* BaZn2Sb2 [Pnma], at 300 K: r2SCAN+rVV10 median speed of the phonons responsible for heat conduction along the hardest heat-flow direction 1.2 km/s, median lifetime of phonons carrying heat along the worst-conducting direction 11 ps